monoclinic ZrO2 [P21/c], C on O's site next to interstitial H
functional: HSE
Eb ((C_O-H_i)^+3 formed from C_O^+2 + H_i^+1, positive means attraction): 1.15 eV
Eb ((C_O-H_i)^+1 formed from C_O^0 + H_i^+1, positive means attraction): 1.63 eV
Eb ((C_O-H_i)^-1 formed from C_O^-2 + H_i^+1, positive means attraction): 1.61 eV
Eb ((C_O-H_i)^-3 formed from C_O^-2 + H_i^-1, positive means attraction): -0.28 eV

tetragonal germanium(IV) oxide, silicon-nitrogen pair (SiGe–NO)
functional: r²SCAN
remark: N_O–Si_Ge(+5) may not be converged; N_O(+5) can rearrange into a lower defect; N_O(+5) may not be converged; the host may rearrange around N_O(+5)
Eb ((N_O-Si_Ge)^+5 formed from N_O^+5 + Si_Ge^0, positive means attraction): 1.95 eV

α-quartz SiO2 [P3221], Al on Si's site next to interstitial K
functional: r²SCAN
Eb ((Al_Si-K_i)^+1 formed from Al_Si^0 + K_i^+1, positive means attraction): 0.42 eV
Eb ((Al_Si-K_i)^0 formed from Al_Si^-1 + K_i^+1, positive means attraction): 1.25 eV

ZrSiO4 [I41/amd], vacancy of O next to a vacancy of Si
functional: PBE0
remark: v_O–v_Si can rearrange into a lower defect; v_Si can rearrange into a lower defect
Eb ((V_O-V_Si)^-2 formed from V_O^+2 + V_Si^-4, positive means attraction): 5.61 eV
Eb ((V_O-V_Si)^-3 formed from V_O^+1 + V_Si^-4, positive means attraction): 3.54 eV

4H-carborundum [#186], vacancy-phosphorus pair (VSi–PC)
functional: r²SCAN
remark: P_C–v_Si can rearrange into a lower defect; v_Si can rearrange into a lower defect
Eb ((P_C-V_Si)^-2 formed from P_C^+1 + V_Si^-3, positive means attraction): 3.53 eV

monoclinic HfO2 [P21/c], S on O's site next to interstitial H
functional: HSE
remark: S_O–H_i(+7) is lower with its parts further apart; S_O–H_i(+7) may not be converged; the host may rearrange around S_O(+6); S_O(+6) may not be converged; a level of S_O–H_i may be missing
Eb ((S_O-H_i)^+7 formed from S_O^+6 + H_i^+1, positive means attraction): -0.94 eV

BN [F-43m], C on B's site next to O on N's site
functional: HSE
remark: C_B–O_N(-3) has rearranged away from the named sites; some electrons of C_B–O_N(-3) may be the host's own
Eb (EF at the CBM, positive means attraction): 2.16 eV

wurtzite gallium mononitride [#186], vacancy-magnesium pair (VGa–MgGa)
functional: HSE
remark: the host may rearrange around Mg_Ga–v_Ga(0); Mg_Ga–v_Ga can rearrange into a lower defect
Eb (neutral defects, positive means attraction): 1.12 eV

beta-Si3N4 [P63/m], C on Si's site next to interstitial O
functional: r²SCAN
remark: C_Si–O_i(0) can rearrange into a lower defect; C_Si–O_i can rearrange into a lower defect
Eb ((C_Si-O_i)^0 formed from C_Si^0 + O_i^0, positive means attraction): 1.52 eV

bixbyite In2O3 [Ia-3], Ga on In's site next to Zn on In's site
functional: PBE0
Eb ((Ga_In-Zn_In)^0 formed from Ga_In^0 + Zn_In^0, positive means attraction): 0.21 eV
Eb ((Ga_In-Zn_In)^-1 formed from Ga_In^0 + Zn_In^-1, positive means attraction): 0.00 eV

anatase (titanium(IV) oxide), nitrogen-nitrogen pair (NO–NO)
functional: HSE
remark: N_O–N_O(+8) has rearranged away from the named sites; N_O–N_O(+8) may not be converged; a level of N_O–N_O may be missing
Eb ((N_O-N_O)^+8 formed from N_O^+4 + N_O^+4, positive means attraction): 0.10 eV

cubic gallium monoarsenide, selenium-nitrogen pair (SeAs–NAs)
functional: HSE
Eb ((N_As-Se_As)^+1 formed from N_As^0 + Se_As^+1, positive means attraction): 0.03 eV

HfSiO4 [I41/amd], P on Si's site next to a vacancy of O
functional: HSE
remark: some electrons of P_Si(-5) may be the host's own; P_Si(-5) may not be converged; some electrons of v_O(-3) may be the host's own
Eb (EF at the CBM, positive means attraction): -0.80 eV

w-aluminium nitride, germanium-carbon pair (GeAl–CN)
functional: PBE0
Eb ((C_N-Ge_Al)^+1 formed from C_N^0 + Ge_Al^+1, positive means attraction): 0.65 eV
Eb ((C_N-Ge_Al)^0 formed from C_N^-1 + Ge_Al^+1, positive means attraction): 1.44 eV
Eb ((C_N-Ge_Al)^-2 formed from C_N^-1 + Ge_Al^-1, positive means attraction): 0.16 eV

InGaZnO4 (indium gallium zinc oxide) [#10], vacancy-tungsten pair (VIn–WIn), ordered alloy
functional: PBE0
Eb ((W_In-V_In)^-1 formed from W_In^+2 + V_In^-3, positive means attraction): 2.85 eV

β-gallium sesquioxide [#12], vacancy-titanium pair (VGa–TiGa)
functional: PBE0
remark: v_Ga can rearrange into a lower defect
Eb ((Ti_Ga-V_Ga)^+1 formed from Ti_Ga^+1 + V_Ga^0, positive means attraction): 0.12 eV
Eb ((Ti_Ga-V_Ga)^0 formed from Ti_Ga^+1 + V_Ga^-1, positive means attraction): 0.85 eV
Eb ((Ti_Ga-V_Ga)^-2 formed from Ti_Ga^+1 + V_Ga^-3, positive means attraction): 1.66 eV